{"compound": "Mg–W pair (neutral atoms, isolated)", "system": "pair energy minus the sum of the isolated-atom energies, lowest state found", "method": "scalar-relativistic ωB97M-V", "remark": "not checked against measurements; lacks spin-orbit coupling, which matters here", "interaction energy (1.5 Å apart) [eV]": 15.24, "interaction energy (1.6 Å apart) [eV]": 11.08, "interaction energy (1.8 Å apart) [eV]": 5.514, "interaction energy (2 Å apart) [eV]": 2.338, "interaction energy (2.2 Å apart) [eV]": 0.659, "interaction energy (2.4 Å apart) [eV]": -0.154}
{"compound": "B–Sc pair (neutral atoms, isolated)", "system": "pair energy minus the sum of the isolated-atom energies, lowest state found", "method": "scalar-relativistic LDA", "remark": "not checked against measurements", "interaction energy (0.1 Å apart) [eV]": 7843.0, "interaction energy (0.125 Å apart) [eV]": 5518.3, "interaction energy (0.15 Å apart) [eV]": 4085.5, "interaction energy (0.2 Å apart) [eV]": 2443.6, "interaction energy (0.25 Å apart) [eV]": 1553.0, "interaction energy (0.3 Å apart) [eV]": 1029.0}
{"compound": "Na–Pd pair (neutral atoms, isolated)", "system": "pair energy minus the sum of the isolated-atom energies, lowest state found", "method": "scalar-relativistic CCSD(T)", "remark": "not checked against measurements", "interaction energy (0.5 Å apart) [eV]": 988.3, "interaction energy (0.6 Å apart) [eV]": 554.4, "interaction energy (0.8 Å apart) [eV]": 206.4, "interaction energy (0.9 Å apart) [eV]": 131.5, "interaction energy (1 Å apart) [eV]": 84.25, "interaction energy (1.1 Å apart) [eV]": 53.90}
{"compound": "Ar–Rb pair (neutral atoms, isolated)", "system": "pair energy minus the sum of the isolated-atom energies, lowest state found", "method": "scalar-relativistic PBE0", "remark": "not checked against measurements", "interaction energy (0.5 Å apart) [eV]": 1266.5, "interaction energy (0.6 Å apart) [eV]": 727.5, "interaction energy (0.7 Å apart) [eV]": 458.3, "interaction energy (0.8 Å apart) [eV]": 304.5, "interaction energy (0.9 Å apart) [eV]": 206.2, "interaction energy (1 Å apart) [eV]": 139.9}
{"compound": "an isolated pair of neutral He and Nb atoms", "system": "lowest electronic state found, relative to the separate atoms", "method": "scalar-relativistic PBE0", "remark": "not checked against measurements", "interaction energy (0.7 Å apart) [eV]": 74.48, "interaction energy (0.8 Å apart) [eV]": 47.18, "interaction energy (0.9 Å apart) [eV]": 30.64, "interaction energy (1 Å apart) [eV]": 19.83, "interaction energy (1.1 Å apart) [eV]": 12.69, "interaction energy (1.2 Å apart) [eV]": 7.974}
{"compound": "Be–Tc pair (neutral atoms, isolated)", "system": "pair energy minus the sum of the isolated-atom energies, lowest state found", "method": "scalar-relativistic MP2", "remark": "not checked against measurements", "interaction energy (0.35 Å apart) [eV]": 1028.5, "interaction energy (0.4 Å apart) [eV]": 723.2, "interaction energy (0.45 Å apart) [eV]": 520.7, "interaction energy (0.5 Å apart) [eV]": 383.8, "interaction energy (0.6 Å apart) [eV]": 221.3, "interaction energy (0.7 Å apart) [eV]": 133.3}
{"compound": "S–Hg pair (neutral atoms, isolated)", "system": "pair energy minus the sum of the isolated-atom energies, lowest state found", "method": "scalar-relativistic MP2", "remark": "not checked against measurements", "interaction energy (1.8 Å apart) [eV]": 2.305, "interaction energy (2 Å apart) [eV]": 0.092, "interaction energy (2.2 Å apart) [eV]": -0.428, "interaction energy (2.4 Å apart) [eV]": -0.251}
{"compound": "Be–Fe pair (neutral atoms, isolated)", "system": "pair energy minus the sum of the isolated-atom energies, lowest state found", "method": "scalar-relativistic CCSD(T)", "remark": "not checked against measurements", "interaction energy (0.1 Å apart) [eV]": 7558.6, "interaction energy (0.125 Å apart) [eV]": 5295.3, "interaction energy (0.15 Å apart) [eV]": 3888.5, "interaction energy (0.2 Å apart) [eV]": 2262.5, "interaction energy (0.25 Å apart) [eV]": 1399.1, "interaction energy (0.3 Å apart) [eV]": 909.0}
{"compound": "homonuclear pair of neutral aluminum atoms in isolation", "system": "pair energy minus the sum of the isolated-atom energies, lowest state found", "method": "scalar-relativistic Hartree-Fock", "remark": "not checked against measurements", "interaction energy (1.4 Å apart) [eV]": 14.04, "interaction energy (1.5 Å apart) [eV]": 10.11, "interaction energy (1.6 Å apart) [eV]": 7.036, "interaction energy (1.8 Å apart) [eV]": 2.924, "interaction energy (2 Å apart) [eV]": 0.772, "interaction energy (2.2 Å apart) [eV]": -0.176}
{"compound": "Y–I pair (neutral atoms, isolated)", "system": "pair energy minus the sum of the isolated-atom energies, lowest state found", "method": "scalar-relativistic r²SCAN", "remark": "not checked against measurements", "interaction energy (0.8 Å apart) [eV]": 617.2, "interaction energy (0.9 Å apart) [eV]": 392.3, "interaction energy (1 Å apart) [eV]": 261.3, "interaction energy (1.1 Å apart) [eV]": 179.2, "interaction energy (1.2 Å apart) [eV]": 124.3, "interaction energy (1.3 Å apart) [eV]": 86.64}
{"compound": "Ar–I pair (neutral atoms, isolated)", "system": "pair energy minus the sum of the isolated-atom energies, lowest state found", "method": "scalar-relativistic MP2", "remark": "not checked against measurements", "interaction energy (2.6 Å apart) [eV]": 0.691, "interaction energy (2.8 Å apart) [eV]": 0.311, "interaction energy (3 Å apart) [eV]": 0.122, "interaction energy (3.25 Å apart) [eV]": 0.017, "interaction energy (3.5 Å apart) [eV]": -0.019}
{"compound": "an isolated pair of neutral Na and Kr atoms", "system": "lowest electronic state found, relative to the separate atoms", "method": "scalar-relativistic ωB97M-V", "remark": "not checked against measurements", "interaction energy (3 Å apart) [eV]": 0.169, "interaction energy (3.25 Å apart) [eV]": 0.108, "interaction energy (3.5 Å apart) [eV]": 0.072}
{"compound": "Sr–Pd pair (neutral atoms, isolated)", "system": "pair energy minus the sum of the isolated-atom energies, lowest state found", "method": "scalar-relativistic CCSD(T)", "remark": "not checked against measurements", "interaction energy (1.8 Å apart) [eV]": 2.459, "interaction energy (2 Å apart) [eV]": -0.579, "interaction energy (2.2 Å apart) [eV]": -1.711}
{"compound": "Ca–Ru pair (neutral atoms, isolated)", "system": "pair energy minus the sum of the isolated-atom energies, lowest state found", "method": "scalar-relativistic CCSD(T)", "remark": "not checked against measurements", "interaction energy (0.3 Å apart) [eV]": 6153.7, "interaction energy (0.35 Å apart) [eV]": 4188.2, "interaction energy (0.4 Å apart) [eV]": 2908.1, "interaction energy (0.45 Å apart) [eV]": 2089.8, "interaction energy (0.5 Å apart) [eV]": 1541.0, "interaction energy (0.6 Å apart) [eV]": 886.8}
{"compound": "Ar–Fe pair (neutral atoms, isolated)", "system": "pair energy minus the sum of the isolated-atom energies, lowest state found", "method": "scalar-relativistic MP2", "remark": "not checked against measurements", "interaction energy (1.1 Å apart) [eV]": 43.59, "interaction energy (1.2 Å apart) [eV]": 29.03, "interaction energy (1.4 Å apart) [eV]": 13.03, "interaction energy (1.6 Å apart) [eV]": 6.365, "interaction energy (1.8 Å apart) [eV]": 3.234, "interaction energy (2 Å apart) [eV]": 1.780}
{"compound": "C–Lu pair (neutral atoms, isolated)", "system": "pair energy minus the sum of the isolated-atom energies, lowest state found", "method": "scalar-relativistic r²SCAN", "remark": "not checked against measurements", "interaction energy (0.2 Å apart) [eV]": 6871.4, "interaction energy (0.25 Å apart) [eV]": 4164.4, "interaction energy (0.3 Å apart) [eV]": 2706.3, "interaction energy (0.35 Å apart) [eV]": 1826.6, "interaction energy (0.4 Å apart) [eV]": 1261.9, "interaction energy (0.45 Å apart) [eV]": 892.6}
{"compound": "an isolated pair of neutral Ne and V atoms", "system": "lowest electronic state found, relative to the separate atoms", "method": "scalar-relativistic LDA", "remark": "not checked against measurements", "interaction energy (0.9 Å apart) [eV]": 66.92, "interaction energy (1 Å apart) [eV]": 44.18, "interaction energy (1.1 Å apart) [eV]": 28.46, "interaction energy (1.2 Å apart) [eV]": 17.84, "interaction energy (1.3 Å apart) [eV]": 11.04, "interaction energy (1.4 Å apart) [eV]": 6.825}
{"compound": "Co–W pair (neutral atoms, isolated)", "system": "pair energy minus the sum of the isolated-atom energies, lowest state found", "method": "scalar-relativistic MP2", "remark": "not checked against measurements; lacks spin-orbit coupling, which matters here", "interaction energy (1 Å apart) [eV]": 125.5, "interaction energy (1.1 Å apart) [eV]": 71.35, "interaction energy (1.2 Å apart) [eV]": 38.91}
{"compound": "an isolated pair of neutral O and Te atoms", "system": "lowest electronic state found, relative to the separate atoms", "method": "scalar-relativistic Hartree-Fock", "remark": "not checked against measurements", "interaction energy (0.2 Å apart) [eV]": 7712.6, "interaction energy (0.25 Å apart) [eV]": 4757.3, "interaction energy (0.3 Å apart) [eV]": 3132.5, "interaction energy (0.35 Å apart) [eV]": 2184.8, "interaction energy (0.4 Å apart) [eV]": 1579.9, "interaction energy (0.45 Å apart) [eV]": 1156.6}
{"compound": "Sr–Rh pair (neutral atoms, isolated)", "system": "pair energy minus the sum of the isolated-atom energies, lowest state found", "method": "scalar-relativistic ωB97M-V", "remark": "not checked against measurements", "interaction energy (0.3 Å apart) [eV]": 10281.4, "interaction energy (0.35 Å apart) [eV]": 6964.4, "interaction energy (0.4 Å apart) [eV]": 4954.2, "interaction energy (0.45 Å apart) [eV]": 3483.8, "interaction energy (0.5 Å apart) [eV]": 2500.9, "interaction energy (0.6 Å apart) [eV]": 1401.2}
{"compound": "an isolated pair of neutral Si atoms", "system": "lowest electronic state found, relative to the separate atoms", "method": "scalar-relativistic ωB97M-V", "remark": "not checked against measurements", "interaction energy (0.125 Å apart) [eV]": 10030.1, "interaction energy (0.15 Å apart) [eV]": 7378.9, "interaction energy (0.2 Å apart) [eV]": 4321.1, "interaction energy (0.25 Å apart) [eV]": 2715.5, "interaction energy (0.3 Å apart) [eV]": 1814.7, "interaction energy (0.35 Å apart) [eV]": 1283.7}
{"compound": "an isolated pair of neutral Mn and Rb atoms", "system": "lowest electronic state found, relative to the separate atoms", "method": "scalar-relativistic CCSD(T)", "remark": "not checked against measurements", "interaction energy (3.5 Å apart) [eV]": -0.017}
{"compound": "Si–As pair (neutral atoms, isolated)", "system": "pair energy minus the sum of the isolated-atom energies, lowest state found", "method": "scalar-relativistic ωB97M-V", "remark": "not checked against measurements", "interaction energy (0.2 Å apart) [eV]": 8778.8, "interaction energy (0.25 Å apart) [eV]": 5491.0, "interaction energy (0.3 Å apart) [eV]": 3572.7, "interaction energy (0.35 Å apart) [eV]": 2412.9, "interaction energy (0.4 Å apart) [eV]": 1696.5, "interaction energy (0.45 Å apart) [eV]": 1237.4}
{"compound": "Fe–Hg pair (neutral atoms, isolated)", "system": "pair energy minus the sum of the isolated-atom energies, lowest state found", "method": "scalar-relativistic PBE0", "remark": "not checked against measurements", "interaction energy (1.4 Å apart) [eV]": 33.72, "interaction energy (1.5 Å apart) [eV]": 22.64, "interaction energy (1.6 Å apart) [eV]": 15.02, "interaction energy (1.8 Å apart) [eV]": 6.449, "interaction energy (2 Å apart) [eV]": 2.625, "interaction energy (2.2 Å apart) [eV]": 0.996}